dimer-reconstructed clean (100) surface of silicon, p(2×2) with buckled dimers, etch step CF4(g) → CF3 (on 1 Si) + F (on 1 Si) (CF4 breaking its C-F bond), periodic surface cell, 1.18 nm² in area by transition-state theory on RPBE//r2SCAN+rVV10 (remark: not checked against measurements; a lower path may exist) -> log10 of the rate of crossing the barrier in s⁻¹ (from the gas at 1 Torr, per free site, 25 °C) -20.6, log10 of the rate of crossing the barrier in s⁻¹ (from the gas at 1 Torr, per free site, 250 °C) -10.4, log10 of the rate of crossing the barrier in s⁻¹ (from the gas at 1 Torr, per free site, 600 °C) -4.8
V_O with added N near the a-HfO2/a-InGaZn4O7 interface, a-InGaZn4O7 side of interface 1, d = 1.8 Å by HSE06 hybrid DFT (remark: one site in one model) -> net spin moment (charge state +4) 1 μB, length of the N atom's shortest bond, to O (charge state +4) 1.302 Å, intrinsic atomic orbital (IAO) charge of the N atom (charge state +4) 0.10 e, largest Hirshfeld spin of one atom, on N (charge state +4) 0.48 μB
metal-ferroelectric-metal stack of (001)-oriented Pca2_1 Hf0.5Zr0.5O2 and Si-terminated MoSi2(001) at zero bias, 8 cation planes thick, ordered alloy, tetragonal MoSi2 strained to fit the film, abrupt single-domain model, polarization counted from cubic fluorite, polarized from bottom to top, with one O vacancy in the outermost layer at the bottom interface, one per 53 Å², neutral cell by PBEsol with a finer k-mesh on r2SCAN+rVV10 geometries (remark: not checked against measurements) -> vacancy formation energy (relative to O2 at 0 K, uncorrected) 3.94 eV
SiH(NMe2)3 adsorbed on TiN(111), with a full layer of NH in the places of the next N, coverage 1.08 per nm², intact by r2SCAN+rVV10 (remark: an idealized termination) -> net Bader charge on the adsorbate 0.00 e, work function change on adsorption 0.15 eV
a-SiC:H with 42 at.% H (modeled as Si40C44H60), reaction Si-C + H2 → Si-H + H-C of one molecule with one Si-C bond, at one 1.88 Å bond picked as typical, with the attacked Si bonded to 4 C, and the leaving C to 2 H and 2 Si at angles of 107°, 108° and 111° to the bond, at the transition state by r2SCAN+rVV10 (remark: the glass is a bond-switching model; other bonds change too) -> Bader charge of the attacked Si 2.73 e, Bader charge of the leaving C -1.14 e, Bader charge of the molecule's attacking H -0.52 e, Bader charge of the transferred H 0.10 e
trivalent Si center back-bonded to two N atoms and one O atom near the Si(001)/Si2N2O interface, 3.4 Å into the amorphous Si2N2O from interface 2, total charge 0, reaction: Si-H + HF → Si-F + H2 by HISS (remark: one path at one site in one model; the reactants have a lower arrangement; not checked against measurements) -> energy of the initial state relative to the neutral passivated site alone and HF in the gas 0.26 eV
orthorhombic Si2N2O in Cmc21, #36, O-vacancy pair (O_N–Vac_Si), charge 0, spin 1/2, about C1 symmetry, nucleus: Si with 2 O at 1.66 to 1.78 Å and 3 N at 1.81 to 1.94 Å, part of the defect, 1.93 Å from the atom with the most spin by DD-PBE0 on HSE06 geometries -> net spin on the atom (in its Voronoi cell) -0.002 electrons
solid Zr(C7H7)2Cl2 (C7H7 has SMILES C=Cc1cc[cH-]c1), molecular solid, space group: C2/c, formula units per primitive cell: 2 by r2SCAN-D4//rev-vdW-DF2 (remark: the same calculation in rev-vdW-DF2 missed its lab check on differences between like compounds; melting and decomposition are ignored; this method overstates metal-organics' vapor pressures, on average over tenfold) -> log10 of the vapor pressure in Pa (25 °C) -2.7, log10 of the vapor pressure in Pa (125 °C) 2.2, log10 of the vapor pressure in Pa (175 °C) 3.8, log10 of the vapor pressure in Pa (225 °C) 5.1, sublimation temperature at a vapor pressure of 1 Torr 396 K
reaction NiFCl(g) + e⁻ → NiCl⁺(g) + F(g) + 2e⁻ by r2SCAN-D4//ωB97X-D3(BJ) (remark: not checked against measurements) -> thermochemical threshold energy at 0 K 13.92 eV
interstitial Na in amorphous In2O3, charge state +1, averaged over cells by r2SCAN+rVV10 on r2SCAN geometries (remark: not checked against measurements; a learned potential made the glass) -> barrier to migrate 10 Å from its lowest site 2.13 eV
non-crystalline SiO2 with 4.1 surface OH groups per square nanometer, reaction O-H* + Mo(NMe2)4 → O-Mo(NMe2)3* + HNMe2 (Mo(NMe2)4 = tetrakis(dimethylamido)molybdenum) at a full inhibitor layer of (dimethylamino)trimethylsilane (bound by SiMe3(NMe2) + H* → SiC3H9* + C2H7N; 2.8 per nm²), in-plane cell area 1.45 nm², pressure of the gas 10 Pa by transition-state theory on HSE06-D3(BJ)//r2SCAN+rVV10 (remark: not checked against measurements; from a constrained structure, not a true saddle; one patch of a glass that a learned potential made; the slab has a lower form; with estimated vibrations) -> log10 of the net rate per site in s⁻¹, ignoring competing reactions (150 °C) -31.0, log10 of the net rate per site in s⁻¹, ignoring competing reactions (250 °C) -26.1, log10 of the net rate per site in s⁻¹, ignoring competing reactions (350 °C) -22.6
isolated slab with 8 metal-atom layers built from bulk P21/c ZrO2 in the (001) orientation, in-plane lattice: relaxed, reference area: as cut, surfaces: bare by r2SCAN+rVV10 (remark: not checked against measurements) -> effective coordination number in cation layer 1 (counted from the surface, mean of both faces) 4.9, effective coordination number in cation layer 2 (counted from the surface, mean of both faces) 6.1, effective coordination number in cation layer 3 (counted from the surface, mean of both faces) 6.4, effective coordination number in cation layer 4 (counted from the surface, mean of both faces) 6.5
reaction Zn(iPr-amd)(C2H5)* → Zn(C2H5)* + iPr-amd* on Cu(111), iPr-amd: N,N'-diisopropylacetamidinate by harmonic transition-state theory on optB88-vdW//rev-vdW-DF2 (remark: the same calculation in rev-vdW-DF2 missed its lab check on barriers) -> log10 of the forward rate constant in s⁻¹ (200 °C) 12.7, log10 of the forward rate constant in s⁻¹ (300 °C) 12.7, log10 of the forward rate constant in s⁻¹ (400 °C) 12.7, log10 of the backward rate constant in s⁻¹ (300 °C, per site at unit coverages) 10.2, log10 of the reaction probability per collision from the gas (300 °C) 0.0
a-Al2O3 with an areal fluorine density of 7.2×10¹⁴ cm⁻², reaction Al(NH3)2* + 3 F* → Al vacancy + AlF3(NH3)2(g) at a top Al atom (originally bonded to 2 O and 2 F), periodic surface cell, 1.11 nm² in area by RPBE//r2SCAN+rVV10 (remark: not checked against measurements; a state may be metastable; one patch of a glass that a learned potential made; the surface is metastable, as it has a lower form) -> desorption energy of the etch product 1.34 eV
one Rh atom on a substrate-free 1H-TaS2 single layer with an isolated S vacancy in the upper atomic plane of S, adsorbed from above, 47-atom sheet supercell by rev-vdW-DF2 -> work function (on the atom's side) 5.90 eV
gaseous InMeF, name: fluoro(methyl)indium by ωB97M-V//ωB97X-D3(BJ) -> In 5s share of the orbital emptied by vertical ionization 36 %, In 5p share of the orbital emptied by vertical ionization 24 %, C 2p share of the orbital emptied by vertical ionization 22 %, F 2p share of the orbital emptied by vertical ionization 7 %, share of the orbital emptied by vertical ionization that lies outside the free atoms' occupied shells 7 %, root-mean-square radius of the orbital emptied by vertical ionization 1.9 Å
tetragonal MoSi2 in I4/mmm, #139, W solute, chemical potentials bounded by the elemental phases or spontaneous vacancy formation, competing compounds not considered by r2SCAN meta-GGA (remark: this method missed its lab check; may not be converged with the cell's size; this route is in doubt) -> equilibrium activation energy of diffusion by Mo vacancies, from its most stable site (Mo-rich) 10.76 eV, equilibrium activation energy of diffusion by Mo vacancies, from its most stable site (Si-rich) 9.35 eV
gaseous InH3(OMe2), name: (dimethyl ether)trihydridoindium by binary-encounter-Bethe (BEB) theory on Hartree-Fock orbitals with an ωB97M-V threshold (remark: not checked against measurements) -> total electron-impact ionization cross section at 70 eV 12.3 Å², total electron-impact ionization cross section at 100 eV 12.1 Å², total electron-impact ionization cross section at 200 eV 9.86 Å², total electron-impact ionization cross section at 500 eV 5.98 Å², total electron-impact ionization cross section at 1000 eV 3.69 Å²
monoclinic ZnGaInO4 in P2/m, #10, In vacancy defect (Vac_In), Ga and Zn ordered in rows, charge -1, spin 1, on the In site with 6 O at a mean 2.19 Å, about C2h symmetry, nucleus: Zn with 5 O at 1.96 to 2.21 Å, 2.02 Å from the atom with the most spin, mean of 2 alike by DD-PBE0 on HSE06 geometries (remark: this charge is never the stable one) -> quadrupole coupling eQVzz/h of ⁶⁷Zn -7.78 MHz, net spin on the atom (in its Voronoi cell) 0.007 electrons
otherwise clean silicon (001)-(2×1) surface, reaction H* + H* → H2(g) (recombinative desorption) at neighbouring atoms of two dimers in one row (Si-H and Sn-H), slab model with a 2.36 nm² lateral cell by r2SCAN+rVV10 (remark: a state with two lone dangling bonds may have a lower, spin-polarized form) -> zero-point correction to the reaction energy (to the separated products) -0.13 eV
the reaction AlHCl2* → AlHCl* + Cl* on Rh(111) by harmonic transition-state theory on optB88-vdW//rev-vdW-DF2 (remark: the same calculation in rev-vdW-DF2 missed its lab check on barriers) -> log10 of the forward rate constant in s⁻¹ (200 °C) 10.2, log10 of the forward rate constant in s⁻¹ (300 °C) 10.6, log10 of the forward rate constant in s⁻¹ (400 °C) 10.9, log10 of the reaction probability per collision from the gas (300 °C) 0.0
adsorbed CH2NH2 on the Si termination of C49-TiSi2(021) (indexed with a < c < b) by optB88-vdW//rev-vdW-DF2 (remark: the same calculation in rev-vdW-DF2 missed its lab check) -> formation energy (against CH4(g), NH3(g) and H2(g)) 0.00 eV
gaseous Mn(CO)5, name: pentacarbonylmanganese by B2GP-PLYP-D3(BJ)//ωB97X-D3(BJ) (remark: not checked against measurements) -> vertical ionization energy 8.58 eV
reaction H2O2 + GeH(OH)(SiH3)2 → H2O + GeH(OH)(SiH3)(OSiH3) in aqueous solution, solutes in molecular (undissociated) form, 1 M in pure water, implicit solvation only by ωB97M-V/C-PCM//B3LYP-D4 (remark: checked against only a few measurements) -> Gibbs energy of reaction at 25 °C -446.5 kJ/mol